According to optB88-vdW//rev-vdW-DF2, the reaction TiH(CH3)Cl2* + H* → Ti(CH3)Cl2* + H2* on Al-terminated γ-TiAl(110) (remark: this method puts whole depositions too far uphill) has a ΔEr (each adsorbed species calculated separately) of 1.08 eV.